Simulation summary

RhAl (CsCl prototype), Σ3 (111)[1-10] symmetric tilt grain boundary, Cl on Al site (most open Al substitutional site, solute coverage 1/0.61 nm⁻²) was studied in r²SCAN (remark: not checked against measurements), where its segregation energy relative to a substitutional site in bulk RhAl (negative = favorable segregation) equals -1.69 eV.